Crystal  Symmetry  Method  Result
CoS2  Pnnm  r2SCAN  magnitude of the S quadrupole coupling constant 29.2 MHz; highest nuclear quadrupole resonance frequency of sulfur 14.7 MHz
Mg₂CuZn  P4/mmm, no. 123  r2SCAN  magnitude of the Cu quadrupole coupling constant 3.39 MHz; highest nuclear quadrupole resonance frequency of copper 1.69 MHz; electric field gradient V_zz at Zn -0.50 ×10²¹ V/m²; Zn-site field-gradient asymmetry parameter 0.00; magnitude of the Zn quadrupole coupling constant 1.46 MHz; highest nuclear quadrupole resonance frequency of zinc 0.439 MHz